| compound | symmetry | case | method | remark | result |
|---|---|---|---|---|---|
| zinc-blende CdTe | F-43m | V_Cd–F_Te pair, charge +1, Cs symmetry, local vibrational mode: the highest of 2 found about its light atoms, an asymmetric Cd-F-Cd stretch | HSE06 at r2SCAN's lattice | the structure may be metastable in r2SCAN | harmonic wavenumber (64-site cell, one k-point) 348 cm-1 |
| bare Mo(110) | - | band of the torsion of CH3 bonded to three Mo (one mode per cell) at the reacting site after the step InMe3 → InMe2* + Me*, 1.1 nm² cell | PBEsol | such values missed their lab check in r2SCAN+rVV10; the product may have lower forms | harmonic wavenumber 492 cm-1 |
| sapphire (Al2O3) | - | La_Al–C_Al pair, charge +1, C1 symmetry, local vibrational mode: the 3rd highest of 3, mostly of atoms other than the defect's C | r²SCAN | its lab check passed, but had no case like this | harmonic wavenumber 1058 cm-1 |
| ruthenium(0001) carrying a quarter monolayer of oxygen in hcp hollows, (2×2) | - | band of the bend of CH bonded to two C and Pt (mixed with the C-C stretch of CH bonded to two C and Pt; the 5th highest in wavenumber of 7 such; one mode per cell) at the reacting site after the step Pt(MeCp)Me3 → Pt(MeCp)Me2* + Me*, in-plane cell area of 1.0 nm² | r2SCAN+rVV10 | such values missed their lab check in r2SCAN+rVV10; the product may have lower forms | harmonic wavenumber 932 cm-1 |
| β-Si3N4(0001) with 6.0 NH2/nm² and 6.0 NH/nm² | - | band of the antisymmetric N-H stretch of weakly hydrogen-bonded NH2 bonded to Si (one mode per cell) at the reacting site before the step N-H* + SiHCl3 → N-SiHCl2* + HCl, in-plane cell area of 1.5 nm² | PBEsol | such values missed their lab check in r2SCAN+rVV10 | harmonic wavenumber 3509 cm-1 |
| α-cristobalite SiO2(101) with 4.9 single silanols per nm² | - | gain peak (mostly the O-H stretch of hydrogen-bonded OH bonded to Si) in the infrared difference spectrum (after less before, reacting groups only, field normal to the surface, 20 cm-1 line width) of the step O-HfCl3* + O → O-HfOCl2* + Cl (earlier: HfCl4 binds at O-H and loses Cl as HCl), 1.6 nm² cell | r2SCAN+rVV10 | such values missed their lab check in r2SCAN+rVV10; the product may have lower forms | harmonic wavenumber 3373 cm-1 |
| 2×1-reconstructed (100) face of silicon with one hydrogen atom chemisorbed on every dimer atom | - | band of the C-C stretch of CH bonded to two C (mixed with the bend of CH bonded to two C; the highest in wavenumber of 4 such; 2 modes per cell) at the reacting site after the step Si-H* + SiPh(OMe)3 → Si-SiPh(OMe)2* + MeOH, in-plane cell area of 1.2 nm² | r2SCAN+rVV10 | the product may have lower forms | harmonic wavenumber (intensity-weighted mean) 1621 cm-1; harmonic wavenumber with D in place of H 1584 cm-1 |
| adsorbate-free rutile SnO2(110) | - | band of the Sn-Cl stretch of Cl bonded to Sn (one mode per cell) at the reacting site after the step MoO2Cl2 → MoO2Cl* + Cl*, in-plane cell area of 1.3 nm² | r2SCAN+rVV10 | such values missed their lab check in r2SCAN+rVV10; the product may have lower forms; less sure, as it couples to atoms that were held | harmonic wavenumber 353 cm-1 |
| zinc-blende InP | F-43m | P_In–C_P pair, charge +1, C3v symmetry, local vibrational mode: the highest of 8 found about its light atoms, mainly a stretch of P-C | HSE06 at r2SCAN's lattice | further local modes may be missing | harmonic wavenumber (64-site cell, one k-point) 661 cm-1 |
| amorphous InGaZnO4 with a surface OH density of 6.9 nm⁻² | - | band of the symmetric Ga-O stretch of OH bonded to Ga and W (mixed with the bend of OH bonded to Ga and W; one mode per cell) at the reacting site after the step O-WF5* + H2O → O-WF4(OH)* + HF (earlier: WF6 binds at O-H and loses F as HF), in-plane cell area of 1.2 nm² | PBEsol | such values missed their lab check in r2SCAN+rVV10; one small patch, and a learned potential made the glass; the product may have lower forms | harmonic wavenumber 601 cm-1 |
| 4H-SiC(0001), with one H on each top Si atom | - | band of the Si-H stretch of SiH bonded to three C (4 modes per cell) at the reacting site after the step Si-H* + Hf(NMe2)4 → Si-Hf(NMe2)3* + HNMe2, 1.0 nm² cell | r2SCAN+rVV10 | the product may have lower forms | harmonic wavenumber (intensity-weighted mean) 2148 cm-1; anharmonic wavenumber (Morse estimate) 2072 cm-1; harmonic wavenumber with D in place of H 1543 cm-1 |
| monoclinic Ga2O3 | - | Si_Ga–Al_Ga pair, charge +1, at a 6-fold site of Ga and a 4-fold site of Ga, Cs symmetry, local vibrational mode: the 2nd highest of 4 | RPBE at r2SCAN's lattice | its lab check passed, but had no case like this | harmonic wavenumber 868 cm-1 |
| hexagonal GaN | - | Sn_Ga–Li_Ga pair, charge -1, Cs symmetry, local vibrational mode: the 3rd highest of 9, mostly of atoms other than the defect's Li | HSE06 at r2SCAN's lattice | may lie within the host's longitudinal optical band | harmonic wavenumber 760 cm-1 |
| cubic In2O3 | - | Si_In–Al_In pair, charge +1, C1 symmetry, local vibrational mode: the 3rd highest of 8 found about its light atoms, mainly a stretch of O-Si | HSE06 at r2SCAN's lattice | its lab check passed, but had no case like this; the structure may be metastable in r2SCAN; the defect has a further local mode, which wasn't calculated | harmonic wavenumber 764 cm-1 |
| clean Ir(111) surface | - | band of the rock of CH3 bonded to N (mixed with the antisymmetric deformation of CH3 bonded to N; the highest in wavenumber of 3 such; 4 modes per cell) at the reacting site after the step Ti(NMe2)4 → Ti(NMe2)3* + NMe2*, in-plane cell area of 1.0 nm² | r2SCAN+rVV10 | such values missed their lab check in r2SCAN+rVV10; the product may have lower forms | harmonic wavenumber (intensity-weighted mean) 1260 cm-1 |
| wurtzite AlN | - | H_i–Ge_Al pair, charge 0, Cs symmetry, local vibrational mode: the highest of 3, mainly a stretch of Ge-H | HSE06 at r2SCAN's lattice | - | harmonic wavenumber 1708 cm-1 |
| H2S-covered zinc-blende ZnS(110) (one molecule per topmost Zn, degree of dissociation into SH and H equal to 1/3) | - | band of the bend of SH bonded to Zn (one mode per cell) at the reacting site before the step S-H* + MoO2Cl2 → S-MoO2Cl* + HCl, in-plane cell area of 1.2 nm² | PBEsol | - | harmonic wavenumber 547 cm-1 |
| Ge(100)-(2×1) with coadsorbed SH and H (one pair per dimer, all SH along one edge of the dimer row) | - | gain peak (mostly the umbrella of CH3 bonded to Si) in the infrared difference spectrum (after less before, reacting groups only, field normal to the surface, 20 cm-1 line width) of the step S-H* + SiMe3(NMe2) → S-SiMe3* + HNMe2, in-plane cell area of 1.3 nm² | r2SCAN+rVV10 | the product may have lower forms | harmonic wavenumber 1263 cm-1 |
| bare Al(111) | - | band of the Al-N stretch of N bonded to Al and two C (mixed with the symmetric N-C stretch of CH3 bonded to N; one mode per cell) at the reacting site after the step Hf(NMe2)4 → Hf(NMe2)3* + NMe2*, 1.1 nm² cell | r2SCAN+rVV10 | such values missed their lab check in r2SCAN+rVV10; the product may have lower forms | harmonic wavenumber 579 cm-1; harmonic wavenumber with D in place of H 532 cm-1 |
| Si0.75Ge0.25(001)-2×1:H (termination intact outside the reaction site) | - | band of the umbrella of SiH3 bonded to Si (2 modes per cell) at the reacting site after the step Si2H6(g) → SiH3* + SiH3* (at the two atoms of one dimer (bare Si and bare Si)), in-plane cell area of 2.4 nm² | rev-vdW-DF2 | the product may have lower forms | harmonic wavenumber (intensity-weighted mean) 829 cm-1 |
| rock-salt MgO | - | Li_Mg–B_Mg pair, charge 0, Cs symmetry, local vibrational mode: the 3rd highest of 4, mostly of atoms other than the defect's B and Li | r²SCAN | its lab check passed, but had no case like this | harmonic wavenumber 850 cm-1; harmonic wavenumber (¹⁰B in place of ¹¹B at the defect's B) 852 cm-1 |
| wurtzite ZnO | P63mc | V_O–S_O pair, charge 0, Cs symmetry, local vibrational mode: the 3rd highest of 3, in a phonon gap | RPBE at r2SCAN's lattice | its lab check passed, but had no case like this | harmonic wavenumber 347 cm-1 |
| clean Co(0001) surface | - | band of the bend of CH bonded to two C (the 2nd highest in wavenumber of 3 such; one mode per cell) at the reacting site after the step aniline → NHPh* + H* (aniline dissociates at a bond to H), in-plane cell area of 0.8 nm² | PBEsol | such values missed their lab check in r2SCAN+rVV10; the product may have lower forms | harmonic wavenumber 842 cm-1 |
| cubic diamond (C) | - | N_i, charge 0, C2v symmetry, local vibrational mode: the 2nd highest of 2 | PBEsol at r2SCAN's lattice | - | harmonic wavenumber 1462 cm-1 |